Calculated properties

When the (001) facet of LiCdBO3 (lithium cadmium borate) (space group P-1, No. 2) (5.5 Å film) is calculated with HSE, the EA is 2.42 eV.
We ran HSE on CsRbY2Se4 (space group P-6m2) and found that its volume per atom is 31.6 Å³ per atom.
We ran GGA-PBEsol on CaMg3C6 (space group Pm) and found that its static k value is 11.5.
When ordered Ga0.5Al0.5Sb (space group I-42d, No. 122) is calculated with MS0 (remark: doubtful: it includes the strain energy of another functional's geometry), the formation energy per atom is -0.20 eV/atom.
We ran HSE12s on the (110) facet of ordered Cd0.5Zn0.5S (space group I-42d, No. 122) (4.0 Å film) and found that its ionization potential (IP) is 6.84 eV.
When a Mg-for-Ca substitution in Bi2In2Ca (space group P63/mmc, No. 194) (1 in 6) is calculated with GGA-PBEsol, the substitutional energy is 1.60 eV.
When a neutral vacancy on the Sb sublattice in Sn3Rh4Sb (space group Pm, No. 6) (32-atom cell, from the pure elements) is calculated with r²SCAN, the E_f is 3.68 eV.
We ran HSE on Zn3Be3Si5GeAs12 (space group P1, No. 1) and found that its theoretical energy band gap is 1.71 eV.
When SnHgSe2 (space group R3m) is calculated with SevenNet-0+D3(BJ) (machine-learned potential), the lowest zone-centre optic mode frequency (negative when imaginary) is -35.83 cm⁻¹.
We ran r²SCAN+SOC on the (100) facet of Cu2Pt2Y (space group I4/mmm, No. 139) (5.6 Å film) (remark: doubtful: it includes the strain energy of another functional's geometry) and found that its surface energy γ is 1.64 J/m2.
We ran HSE on a neutral Al vacancy in V6AlSn (space group Pm-3) (32-atom cell) and found that its electronic density of states near the Fermi level (within about 0.4 eV) is 0.787 states/eV per atom.
We ran HSE on the (001) facet of InPt3Rh (space group Cmcm, No. 63) (3.9 Å film) and found that its theoretical energy band gap is 0.00 eV.